First-principles data

0.25 ML O(hcp)/Ru(0001)-(2×2), surface Ru atom (bonded to 9 Ru, and to N of the adsorbate; 1.1 Å below the adsorbate-free surface's top heavy atom; one of 2 alike) beside reacted Sn(NMe2)4 (split into C6H18N3Sn (on Ru) and C2H6N (on Ru)), areal coverage of 0.99 per square nanometer by PBEsol ΔSCF on r²SCAN+rVV10 geometries (remark: its lab check passed, but had no case like this; other products may be lower) → core-level Ru 3d5/2 binding energy (from the Fermi level, calibrated to one measured line) 279.75 eV, core-level Ru 3d5/2 binding-energy shift (relative to the substrate's own line) -0.25 eV